First-principles data

We ran RPBE//r2SCAN+rVV10 on the reaction H(surface) + HBr(g) → Br(surface) + H2(g) on Si(110):H (one H per top Si atom) after 7.2 nm⁻² of the H is displaced by Br (1.25 nm² supercell) (remark: r2SCAN+rVV10 missed its lab check on metals; a rebuilt layer, which a real surface needn't reach) and found that its mean ΔE_rxn from zero up to this coverage is -0.42 eV and its average reaction energy from 4.8 per nm² to this coverage is -0.31 eV.
We ran HSE06//r2SCAN+rVV10 on the reaction HCl(g) → HCl(surface, split or whole) on initially bare m-HfO2(-111) after adsorption of 6.9 HCl/nm² (1.31 nm² supercell) (remark: not checked against measurements; a rebuilt layer, which a real surface needn't reach) and found that its mean ΔE_rxn from zero up to this coverage is -1.19 eV and its average reaction energy from 5.3 per nm² to this coverage is -0.53 eV.
When the reaction O(g) → O(surface) on O adsorbed on clean Al(111), coverage 3.6 nm⁻² (0.83 nm² supercell) is calculated with r2SCAN+rVV10 (remark: this method missed its lab check), the mean ΔE_rxn from zero up to this coverage is -7.62 eV.
We ran r2SCAN+rVV10 on the reaction O(surface) + Br2(g) → 2 Br(surface) + 1/2 O2(g) on MgO(100), bare before modification, with each of 0.7 O per nm² replaced by 2 Br (1.41 nm² supercell) (remark: not checked against measurements) and found that its mean ΔE_rxn from zero up to this coverage is 0.47 eV.
When the reaction O(g) → O(surface) on initially bare Ru(0001), after adsorbing 4.0 O per nm² (0.76 nm² cell) is calculated with RPBE//r2SCAN+rVV10 (remark: r2SCAN+rVV10 missed its lab check), the mean ΔE_rxn from zero up to this coverage is -5.51 eV.
We ran rev-vdW-DF2//r2SCAN+rVV10 on the reaction N(surface) + 3 HCl(g) → 3 Cl(surface) + NH3(g) on GaN(10-10), bare before modification, with each of 1.0 N per nm² replaced by 3 Cl (0.99 nm² supercell) (remark: not checked against measurements) and found that its mean ΔE_rxn from zero up to this coverage is -4.16 eV.
When the reaction NH3(g) → N(surface) + 3/2 H2(g) on N adsorbed on clean Cu(110), coverage 2.8 nm⁻² (0.72 nm² supercell) is calculated with rev-vdW-DF2//r2SCAN+rVV10 (remark: r2SCAN+rVV10 missed its lab check), the mean ΔE_rxn from zero up to this coverage is 1.65 eV.
When the reaction 1/2 F2(g) → F(surface) on F adsorbed on clean Ir(111), coverage 15.7 nm⁻² (0.76 nm² supercell) is calculated with r2SCAN+rVV10 (remark: this method missed its lab check), the mean ΔE_rxn from zero up to this coverage is -2.62 eV and the average reaction energy from 11.8 per nm² to this coverage is -2.63 eV.